r2SCAN predicts that a Si–H defect pair (Si_Ga–Hᵢ) in CuAu-I ordered In₀.₅Ga₀.₅As (P4̄m2, No. 115) (In and Ga in alternate (001) planes (the real alloy is mostly random), charge 0, atom: Si with 1 H at 1.52 Å and 4 As at 2.38 to 2.95 Å, part of the defect) has a ground-state Bader charge of Si of 1.52 e.

B3LYP-D4/C-PCM gives the second transition state in the aqueous oxidation of the Si-Si bond of Si(SiH3)2(OH)-SiH3 (a cluster model of silicon) by HO2⁻ (6 further explicit waters, etchant at 1 mol/L, multistep oxidation; at this point: Si-O forms, Si-Si breaks, O-O breaks and H transfer) a d(Si–Si) for the bond to the leaving group of 2.503 Å and an imaginary-mode frequency ν_i (magnitude) of 168 cm⁻¹.

r2SCAN ΔSCF on r2SCAN+rVV10 geometries predicts that a C atom (in C13H17HfO; bonded to 3 C) of the adsorbed product of the step O-H* + Hf(MeCp)2Me(OMe) → O-Hf(MeCp)2(OMe)* + CH4 on hydroxylated α-Al₂O₃(0001) surface with 15.3 bridging OH groups per nm² (adsorbed at an areal density of 0.73/nm²) (remark: not checked against measurements; the product may have lower forms) has a core-level C 1s binding-energy shift (relative to C bonded to 3 C and Hf in gaseous Hf(MeCp)2Me(OMe)) of -2.70 eV, an initial-state part of the C 1s shift (relative to C bonded to 3 C and Hf in gaseous Hf(MeCp)2Me(OMe)) of -1.87 eV and a final-state (screening) part of the C 1s shift (relative to C bonded to 3 C and Hf in gaseous Hf(MeCp)2Me(OMe)) of -0.83 eV.

ωB97X-D3(BJ) predicts that gaseous WBr (name: tungsten monobromide) has an interatomic distance d(W-Br) of 2.418 Å.

PBE0-D3(BJ) gives the gas-phase reaction GaMe2(OtBu) → GaMe2 + OtBu (remark: not checked against measurements) a bond dissociation enthalpy (BDE) at 298 K of 382.8 kJ/mol and a reaction entropy at a temperature of 298 K and a pressure of 1 bar of 180 J/(mol K).

r2SCAN+rVV10 gives one N2 molecule on free-standing pristine monolayer 1H-MoS2 (at the vdW adsorption minimum) a net magnetic moment of 0.00 μ_B.

rev-vdW-DF2//r2SCAN+rVV10 predicts that the reaction AlHMe2 → AlMe2* + H* (dissociative adsorption) on clean (111) surface of Ir (in-plane supercell area 1.02 nm²) (remark: r2SCAN+rVV10 missed its lab check on barriers; a higher saddle may lie on the way; other bonds change too; the saddle covers only a later part of the step; the saddle may be that of another motion) has an activation energy for the back reaction of 0.21 eV.

ωB97M-V//r2SCAN+rVV10 gives SiCl₄ on the SrO-terminated, hydroxylated tetragonal SrTiO₃(001) surface (3.3 nm⁻² OH bridging two Sr atoms, 3.3 nm⁻² lattice OH) (undissociated, 0.83 molecules/nm²) (remark: not checked against measurements; the real surface's reconstruction is left out; the surface is metastable, as it has a lower form; at best metastable, as a reacted form is lower in r2SCAN+rVV10; a bond of the surface opens) an adsorption energy (negative if bound) of -3.02 eV.

HSE06 on r2SCAN geometries gives an O atom (bonded to 3 In; 2.32 Å from the defect) at interstitial H (charge +1; as a hydroxyl; nearest metals In at 2.8 Å, Ga at 2.9 Å, In at 2.9 Å, In at 3.1 Å and In at 3.1 Å) in amorphous indium gallium oxide with an atomic In:Ga ratio of 3:1 (remark: such values missed their lab check; a learned potential made the glass; includes a lasting rearrangement of the glass) a ¹⁷O quadrupolar coupling constant C_Q of 5.42 MHz.

vdW-DF2 gives ZnEt2 adsorbed on W(110), with half a layer of O in threefold hollows (2×1) (coverage 0.88 per nm², reacted: split into ZnC2H5 (on W) and C2H5 (on W), 1 Zn-C bond opened) (remark: not checked against measurements; other products may be lower) an adsorption energy with surface reaction, referenced to the gas-phase molecule (exothermic negative) of -1.10 eV.

r2SCAN predicts that a Mn interstitial defect in diamond-cubic Ge (Fd3̄m, No. 227) has a Mn–Ge nearest-neighbour bond length for charge +2 of 2.53 Å, a Mn–Ge nearest-neighbour bond length for charge +1 of 2.48 Å and a Mn–Ge nearest-neighbour bond length for charge 0 of 2.47 Å.

r2SCAN predicts that Sc replacing Al at the coincidence interface between Al₃Sc(111) and Ru(0001) (most stable site, one antisite atom per 0.87 nm², matched at 3:13 surface cells, rotated by 16.1°, Ru strained by 2.7% and 2.7%) (remark: an idealized interface, with no sites tried inside the Ru) has a closest Sc-Ru contact of the antisite atom of 2.48 Å, a closest Sc-Al contact of the antisite atom of 2.78 Å, a nearest-neighbor Sc-Sc separation around the Sc antisite of 2.98 Å, a m_Hirshfeld(Sc antisite) of 0.00 μ_B and a volume of the Voronoi cell centred on the Sc antisite atom of 17.7 Å3.

ωB97M-V/SMD//B3LYP-D4 predicts that the first transition state in the aqueous cleavage of the Sn-O bond of Sn(OH)3-OZn(OH)(H2O)2 (a cluster model of an oxide of In, Ga, Zn or Sn, such as IGZO or ITO) by H2O2 (keeping its O-O bond) (3 further explicit waters, etchant at 1 mol/L, a path on which the metal first binds the new group; at this point: Sn-O forms and H transfer) has a WBI(Sn–O_leaving) of 0.50, an intrinsic atomic orbital partial charge on the central tin atom of 1.95 e, a net atomic charge of the leaving O from IAO population analysis of -0.97 e and a Wiberg index of the developing Sn···O bond of 0.05.

r2SCAN+rVV10 predicts that gadolinium-doped HfO₂ in the polar Pca2_1 phase, Gd on 6.25% of cation sites with compensating V_O on 1.56% of O sites ((001) film, +3% epitaxial strain, one Hf₃₀Gd₂O₆₃ SQS supercell) (remark: not checked against measurements) has a ⟨ε^S⟩, static relative permittivity of 25.6, a static relative permittivity ε_r along the film normal at constant strain of 27.0, a one third of the trace of the optical dielectric tensor of 4.65, a static relative permittivity ε_r along the long axis a at constant strain of 20.4, a strain-clamped static dielectric constant ε_bb of 29.4 and a static dielectric tensor component ε_33 at fixed strain, with 3 along the polar axis c of 27.0.

r2SCAN predicts that an O atom (bonded to 1 In, 1 Ga and 1 Zn; 2.78 Å from the defect) at interstitial H (charge -1; as a hydroxyl; nearest metals Ga at 2.2 Å, Ga at 2.5 Å, Ga at 2.7 Å, Zn at 2.8 Å and In at 3.0 Å) in non-crystalline InGaZnO₄ (remark: such values missed their lab check; a learned potential made the glass; metals trap two of the electrons, and in HSE06 such forms are almost never as stable as charge +1; includes a lasting rearrangement of the glass; the sign means little, as η is near 1) has a ¹⁷O quadrupolar coupling constant C_Q of -3.92 MHz and an electric-field-gradient (EFG) asymmetry η of 0.94.

r2SCAN predicts that an O atom (bonded to 3 Ga; 3.12 Å from the defect) at an O vacancy (charge 0; the missing O was bonded to 2 Ga and 1 Zn; nearest metals Zn at 1.6 Å, Ga at 1.6 Å, Ga at 2.7 Å, Zn at 3.7 Å and Ga at 3.7 Å) in amorphous Ga-Zn oxide (Ga:Zn = 1:1) (remark: not checked against measurements; a learned potential made the glass; with the core hole its sign may differ) has an initial-state O 1s core-level shift (CLS) from the mean O binding energy in the defect-free film of 0.15 eV and a defect-induced initial-state shift in the O 1s binding energy of the same atom of 0.01 eV.